First-principles data

HISS predicts that Hg_Ge in argutite (germanium(IV) oxide) (spin-polarized, total moment 2 μB at charge state 0 and 1 μB at charge state -1) (remark: such barriers missed their lab check, and real ones can be far lower) has a Marcus activation energy for electron capture by the defect in charge state 0 of 1.07 eV, a classical thermal barrier for hole capture from the 1D configuration-coordinate model, starting charge state -1 of 0.48 eV and a Marcus barrier for hole capture in charge state -1 of 0.38 eV.

HISS gives the Si_i–Au_Si pair in diamond cubic elemental silicon in No. 227 (spin-polarized, total moment 0 μB at charge state +1 and 1 μB at charge state 0) (remark: it has rearranged away from the named sites; one charge is never the lowest (negative U); other motions may carry the capture; one vibration describes it poorly; from an extrapolated curve; such barriers missed their lab check, and real ones can be far lower) a Marcus barrier for hole capture in charge state 0 of 1.86 eV.

DFT-r2SCAN predicts that the H_i–V_O pair in low quartz (silicon(IV) oxide) (total spin moment of 1 μB in the 0 charge state and 0 μB in the -1 charge state, with a metastable structure in the 0 charge state) (remark: one charge is never the lowest (negative U); one vibration describes it poorly; the carrier moves to other atoms on the way, and a lower barrier may exist; such barriers missed their lab check, and real ones can be far lower) has a Marcus barrier for hole capture in charge state -1 of 0.43 eV.

DFT-r2SCAN predicts that the W_Hf–Si_Hf pair in monoclinic hafnium(IV) oxide in No. 14 (spin-polarized, total moment 0 μB at charge state +2 and 1 μB at charge state +1) (remark: such barriers missed their lab check, and real ones can be far lower) has a Marcus activation energy for electron capture by the defect in charge state +2 of 0.42 eV.